{"compound": "Ca2Ta2O7", "space_group": "Fd-3m", "method": "GGA-PBEsol", "theoretical min. direct gap [eV]": 2.294}